First-principles data

r2SCAN+rVV10 with HSE06 band edges predicts that Fd-3m HfW2(111) on R-3m CsICl2(01-12) (remark: this method failed a lab check: a barrier's change between two metals on one substrate) has an electron Schottky barrier of 2.01 eV and a hole Schottky barrier of 1.20 eV. r2SCAN+rVV10 with HSE06 band edges predicts that the SrH2 (011)/SrS (100) interface has a valence-band offset (SrH2 minus SrS) of -0.370 eV and a conduction-band offset (SrH2 minus SrS) of 0.424 eV. r2SCAN gives FeGe2Mn3 (#72) a cell volume per atom of 14.6 Å3/atom. r2SCAN+rVV10 gives BaAg2 (112) on Ag2SiO3 (011) (remark: this method failed a lab check: work of separation) a work of separation of 2.23 J/m2. r2SCAN+rVV10 predicts that Sb2Te2Se (0001) on CaMg2N2 (0001) has a work of separation of 0.474 J/m2, a minimum interfacial distance of 3.01 Å and an interface dipole (ID) of 0.635 eV. r2SCAN+rVV10 predicts that P-4m2 InGaP2(112) [zincblende (110)] on F-43m DyNiSb(110) has a work of separation of 1.51 J/m2, a minimum interfacial distance of 2.22 Å and an interface dipole (ID) of 1.09 eV. r2SCAN+rVV10 with HSE06 band edges gives the Cu2HgSiSe4 (010)/CuGaSe2 (101) interface a valence-band offset (Cu2HgSiSe4 minus CuGaSe2) of -0.396 eV and a conduction-band offset (Cu2HgSiSe4 minus CuGaSe2) of -0.720 eV. r2SCAN+rVV10 gives Ni (001) on top of ZrN (110) (rock salt type) a work of separation of 3.65 J/m2, an interfacial work of adhesion (bounded above by 2γ of the metal) of 3.65 J/m2, a contact angle of 75.4 degrees and an equilibrium interfacial distance d0 of 1.98 Å. r2SCAN+rVV10 gives Ir (111) on top of YAlO3 (100) (orthorhombic perovskite type) an equilibrium interfacial distance d0 of 2.11 Å. r2SCAN+rVV10 gives Li (100) on TaAs2 (20-1) a work of separation of 2.23 J/m2, a minimum interfacial distance of 2.41 Å and a work function of Li minus that of TaAs2 of -2.07 eV. r2SCAN with HSE06 band edges gives a NiSi2/InAlP2 (110) stack (remark: this method failed a lab check: a barrier's change between two contacts on one III–V crystal; this method failed a lab check: a barrier's change between two nitrides or other such compounds on Si or Ge) an electron Schottky barrier of 1.08 eV and a hole Schottky barrier of 1.15 eV. r2SCAN+rVV10 with HSE06 band edges predicts that ScSi (001) on an AlF3 (01-12) substrate (remark: this method failed a lab check: a barrier's change between two metals on one substrate) has an electron Schottky barrier of 1.89 eV and a hole Schottky barrier of 8.86 eV.